the study of doping limits (r2SCAN+rVV10, against HSE06's band edges) run on molybdenite (molybdenum disulfide) (P63/mmc) finished: n-type doping limit below the CBM = -1.05 eV, VBM-referenced Fermi energy at the hole-doping limit = -1.69 eV, doping limit (lesser of n-type and p-type) = -1.69 eV
the study of doping limits (r2SCAN+rVV10, against HSE06's band edges) run on GeSb2Se4 (R3m) finished: n-type doping limit below the CBM = 0.482 eV, VBM-referenced Fermi energy at the hole-doping limit = 0.07 eV
the study of doping limits (r2SCAN, against HSE06's band edges) run on brannerite-type zinc metavanadate (C2/m) finished: n-type doping limit below the CBM = 0.68 eV, VBM-referenced Fermi energy at the hole-doping limit = 1.74 eV
the study of doping limits (r2SCAN+rVV10, against HSE06's band edges) run on CdLi2S4Sn (Pmn21) finished: n-type doping limit below the CBM = 0.64 eV, VBM-referenced Fermi energy at the hole-doping limit = 1.07 eV
the study of doping limits (r2SCAN+rVV10, against HSE06's band edges) run on Hg3BeS4 (I-42m) finished: n-type doping limit below the CBM = -0.25 eV, VBM-referenced Fermi energy at the hole-doping limit = 0.15 eV
the study of doping limits (r2SCAN+rVV10, against HSE06's band edges) run on AsGa4Sb3 (I-42m) finished: n-type doping limit below the CBM = -0.24 eV, VBM-referenced Fermi energy at the hole-doping limit = -0.85 eV
the study of doping limits (r2SCAN, against HSE06's band edges) run on O5SeZn2 (C2/c) finished: n-type doping limit below the CBM = 0.06 eV
the study of doping limits (r2SCAN, against HSE06's band edges) run on cubic antiperovskite Ca3NSb finished: n-type doping limit below the CBM = -1.00 eV, VBM-referenced Fermi energy at the hole-doping limit = -0.33 eV, doping limit (lesser of n-type and p-type) = -1.00 eV
the study of doping limits (r2SCAN+rVV10, against HSE06's band edges) run on defect chalcopyrite CdGa2Se4 (I-4) finished: n-type doping limit below the CBM = 0.22 eV, VBM-referenced Fermi energy at the hole-doping limit = 0.61 eV
the study of doping limits (r2SCAN, against HSE06's band edges) run on α-rubidium telluride (Pnma) finished: n-type doping limit below the CBM = -0.70 eV, VBM-referenced Fermi energy at the hole-doping limit = 0.07 eV
the study of doping limits (r2SCAN, against HSE06's band edges) run on barium antimonate (P-31m) finished: n-type doping limit below the CBM = -0.79 eV, VBM-referenced Fermi energy at the hole-doping limit = 1.25 eV
the study of doping limits (r2SCAN, against HSE06's band edges) run on Ag2GeO6Te (R3) finished: n-type doping limit below the CBM = -0.09 eV, VBM-referenced Fermi energy at the hole-doping limit = 0.89 eV
the study of doping limits (r2SCAN, against HSE06's band edges) run on pyrochlore yttrium dititanate (Fd-3m) finished: n-type doping limit below the CBM = 0.42 eV, VBM-referenced Fermi energy at the hole-doping limit = 1.56 eV, doping limit (lesser of n-type and p-type) = 0.42 eV
the study of doping limits (r2SCAN+rVV10, against HSE06's band edges) run on AsS2Sb2 (C2/m) finished: n-type doping limit below the CBM = 0.054 eV
the study of doping limits (r2SCAN+rVV10, against HSE06's band edges) run on C6N4O (P21/c) finished: n-type doping limit below the CBM = 2.41 eV
the study of doping limits (r2SCAN+rVV10, against HSE06's band edges) run on spinel magnesium scandium selenide (Fd-3m) finished: n-type doping limit below the CBM = -0.23 eV, VBM-referenced Fermi energy at the hole-doping limit = -0.04 eV, doping limit (lesser of n-type and p-type) = -0.23 eV
the study of doping limits (r2SCAN, against HSE06's band edges) run on delafossite CuGaO2 (R-3m) finished: n-type doping limit below the CBM = 0.636 eV, VBM-referenced Fermi energy at the hole-doping limit = -0.70 eV
the study of doping limits (r2SCAN, against HSE06's band edges) run on pyrochlore Lu2Ti2O7 (Fd-3m) finished: n-type doping limit below the CBM = 0.68 eV, VBM-referenced Fermi energy at the hole-doping limit = 1.61 eV
the study of doping limits (r2SCAN, against HSE06's band edges) run on CuO3Ta (C2/m) finished: n-type doping limit below the CBM = 1.499 eV, VBM-referenced Fermi energy at the hole-doping limit = 0.78 eV
the study of doping limits (r2SCAN, against HSE06's band edges) run on CaAl4S7 (Pmn21) finished: n-type doping limit below the CBM = 1.19 eV
the study of doping limits (r2SCAN+rVV10, against HSE06's band edges) run on Cd4Te5Zn (R3m) finished: n-type doping limit below the CBM = -0.12 eV, VBM-referenced Fermi energy at the hole-doping limit = -0.31 eV
the study of doping limits (r2SCAN+rVV10, against HSE06's band edges) run on AlCOSc (P63mc) finished: n-type doping limit below the CBM = -0.58 eV, VBM-referenced Fermi energy at the hole-doping limit = 0.34 eV, doping limit (lesser of n-type and p-type) = -0.58 eV
the study of doping limits (r2SCAN, against HSE06's band edges) run on rhombohedral aluminum carbide finished: n-type doping limit below the CBM = -0.16 eV, VBM-referenced Fermi energy at the hole-doping limit = 0.10 eV, doping limit (lesser of n-type and p-type) = -0.16 eV
the study of doping limits (r2SCAN, against HSE06's band edges) run on BaGe2 (Pnma) finished: n-type doping limit below the CBM = -0.561 eV, VBM-referenced Fermi energy at the hole-doping limit = -0.30 eV